- O vacancy in an W(110)-electrode stack of amorphous HfO2 holding 6.2 more O per nm², 1.4 Å from the terminating plane of the electrode at interface 2, local bonding 1 Hf + 3 W, density per area 8.8×10¹³ cm⁻²: DFT-PBEsol (remark: one site in one model) ΔN_Bader of the electrode due to the defect (positive for electrons gained) 1.06
- O vacancy in a TiN(001)/monoclinic ZrO2(010)/TiN(001) stack, N = 9.2×10¹³ cm⁻², m-ZrO2 site coordinated to 3 Zr, 4.6 Å from the electrode's outermost plane at interface 1: LAK (remark: one site in one model; includes another atom's leaving its site) ΔN_Bader of the electrode due to the defect (positive for electrons gained) 0.45
- H on O's site in a stack of amorphous SiO2 between TaN(001) electrodes with 4.0 more O per nm², 2.6 Å from the electrode's outer plane at interface 1, at a site bonded to 1 Si + 1 Ta, 8.0×10¹³ per cm²: DFT-r2SCAN (remark: one site in one model) ΔN_Bader of the electrode due to the defect (positive for electrons gained) 0.56, closest-neighbor bond length of the H atom, to Si 1.49 Å, atoms-in-molecules (AIM) net charge on the hydrogen atom -0.72 e
- chlorine on oxygen's site in a stack of monoclinic HfO2(001) sandwiched between Ti3AlC(001) electrodes, 2.2 Å from the terminating plane of the electrode at interface 1, local bonding 2 Hf + 1 Ti, density per area 7.5×10¹³ cm⁻²: DFT-r2SCAN (remark: one site in one model; the defect moves or rebonds away from this site) ΔN_Bader of the electrode due to the defect (positive for electrons gained) 0.05, closest-neighbor bond length of the Cl atom, to Ti 2.43 Å, atoms-in-molecules (AIM) net charge on the chlorine atom -0.95 e